Simulation summary

RPBE gives diffusion of aluminum atoms along the Σ9 coincidence-site-lattice symmetric tilt boundary (221)[1-10] in fcc iridium (remark: the same calculation in r2SCAN missed its lab check) an Em(Al_Ir–V_Ir) along [1-10] of 1.42 eV, an Em(Al_Ir–V_Ir) along [11-4] of 1.66 eV, an aluminum interstitial or interstitialcy migration barrier in the [1-10] direction of 0.92 eV and an aluminum interstitial or interstitialcy migration barrier in the [11-4] direction of 3.04 eV.